DFT results

W2B (Cmcm); anisotropic Eliashberg theory in PBEsol; superconducting transition temperature from anisotropic Eliashberg theory 2.2 K; vs measured: W2B (I4/mcm): superconducting temperature = 3.1 K
Cs₃Ga₈Sn (I4̄m2); anisotropic Eliashberg theory in PBEsol; superconducting transition temperature from anisotropic Eliashberg theory 3.8 K
LuRh₃B₂ (P6/mmm); anisotropic Eliashberg theory in PBEsol; superconducting transition temperature from anisotropic Eliashberg theory 5.2 K
BaMg2 (Fd-3m); anisotropic Eliashberg theory in PBEsol; superconducting transition temperature from anisotropic Eliashberg theory 4.6 K
Ba₃Au (Immm); anisotropic Eliashberg theory in PBEsol; superconducting transition temperature from anisotropic Eliashberg theory 0.0 K
Ni₂PtIn₅ (R3̄m); anisotropic Eliashberg theory in PBEsol; superconducting transition temperature from anisotropic Eliashberg theory 0.0 K
KNa3Ra2 (P63/mmc); anisotropic Eliashberg theory in PBEsol; superconducting transition temperature from anisotropic Eliashberg theory 0.0 K
Li₂IrSn (F4̄3m); anisotropic Eliashberg theory in PBEsol; superconducting transition temperature from anisotropic Eliashberg theory 0.0 K
CaIrSi₂ (Cmcm); anisotropic Eliashberg theory in PBEsol; superconducting transition temperature from anisotropic Eliashberg theory 3.1 K
Ti2Nb2CuGe (F222); anisotropic Eliashberg theory in PBEsol; superconducting transition temperature from anisotropic Eliashberg theory 2.4 K
LiLu2In (Fm-3m); anisotropic Eliashberg theory in PBEsol; superconducting transition temperature from anisotropic Eliashberg theory 0.0 K
TiP (P63/mmc); anisotropic Eliashberg theory in PBEsol; superconducting transition temperature from anisotropic Eliashberg theory 0.0 K
ZrRh6Si4 (P-6m2); anisotropic Eliashberg theory in PBEsol; superconducting transition temperature from anisotropic Eliashberg theory 0.0 K
NaZr₂Se₃ (P6̄m2); anisotropic Eliashberg theory in PBEsol; superconducting transition temperature from anisotropic Eliashberg theory 1.0 K
ScBeSi (P63/mmc); anisotropic Eliashberg theory in PBEsol; superconducting transition temperature from anisotropic Eliashberg theory 0.2 K
LiGe2P2 (R-3m); anisotropic Eliashberg theory in PBEsol; superconducting transition temperature from anisotropic Eliashberg theory 1.4 K
LaPdGe (I41md); anisotropic Eliashberg theory in PBEsol; superconducting transition temperature from anisotropic Eliashberg theory 3.2 K
LaCuAl₃ (I4mm); anisotropic Eliashberg theory in PBEsol; superconducting transition temperature from anisotropic Eliashberg theory 0.0 K
LiCoNbSe₄ (P3m1); anisotropic Eliashberg theory in PBEsol; superconducting transition temperature from anisotropic Eliashberg theory 7.9 K
LuHf₂Nb₃In₂ (P4/mmm); anisotropic Eliashberg theory in PBEsol; superconducting transition temperature from anisotropic Eliashberg theory 7.8 K
YRhSn (P-62m); anisotropic Eliashberg theory in PBEsol; superconducting transition temperature from anisotropic Eliashberg theory 2.7 K
Hf₂GeAs₃ (P4̄m2); anisotropic Eliashberg theory in PBEsol; superconducting transition temperature from anisotropic Eliashberg theory 1.0 K
ScZrPS (P4/mmm); anisotropic Eliashberg theory in PBEsol; superconducting transition temperature from anisotropic Eliashberg theory 4.8 K
BaPdSb (P6̄m2); anisotropic Eliashberg theory in PBEsol; superconducting transition temperature from anisotropic Eliashberg theory 0.7 K